{"compound": "C4H7I2NS2", "space_group": "Cc", "system": "at 2.5 GPa", "method": "rVV10", "lowest optical phonon at the zone centre (negative if imaginary) [cm⁻¹]": 42.23}
{"compound": "Cs₅KP₂", "space_group": "P6̄m2", "method": "SevenNet-0 (machine-learned potential)", "lowest optical phonon at the zone centre (negative if imaginary) [cm⁻¹]": 29.86}
{"compound": "Ta6V6PdPt3", "space_group": "R3", "method": "MACE-MPA-0 (machine-learned potential)", "lowest optical phonon at the zone centre (negative if imaginary) [cm⁻¹]": 75.57}
{"compound": "BeAl₂P₂", "space_group": "P6₃/mmc", "method": "MACE-MPA-0 (machine-learned potential)", "lowest optical phonon at the zone centre (negative if imaginary) [cm⁻¹]": -161.4}